First-principles data

| formula | symmetry | system | method | remark | result |
|---|---|---|---|---|---|
| ordered Ba2AsBr0.5I0.5 | R-3m, No. 166 | - | HSE06 | - | calculated smallest direct gap 1.867 eV |
| ordered Ta0.5Nb0.5PtPd4 | C2/m, No. 12 | - | rev-vdW-DF2 | - | density of states within about 0.4 eV of the Fermi level 0.667 states/eV per atom |
| ordered ZnGe0.5Si0.5Sb1.5As0.5 | P1, No. 1 | - | r2SCAN | - | hole mass (harmonic mean over directions) 0.092 m_e; highest zone-centre vibration of the computed cell 352.3 cm⁻¹; energy of mixing from Zn2GeSiAs4 and Zn2GeSiSb4 in the I-4 structure 14.93 meV/atom |
| MgScRuCu | F-43m, No. 216 | - | HSE12s | - | calculated band gap 0.00 eV |
| Nb2WB6 | R-3m, No. 166 | - | r2SCAN | doubtful: the cell and its end members may not have kept one structure | energy of mixing from NbB2 and WB2 in the P6/mmm structure -2.806 meV/atom |
| In6As5N | P31m, No. 157 | +0.5% (10-10) biaxial strain | PBEsol | - | lowest optical phonon at the zone centre (negative if imaginary) 42.33 cm⁻¹ |
| monoclinic copper germanium sulfide | Cc, No. 9 | uniaxial strain ∥ [001]: +0.8% | PET-MAD-S 1.6 (machine-learned potential) | without LO-TO splitting | highest zone-center phonon frequency 385 cm⁻¹ |
| Pb5Se4Te | R-3m | at 2 GPa | PET-MAD-S 1.6 (machine-learned potential) | without LO-TO splitting | highest zone-center phonon frequency 165 cm⁻¹ |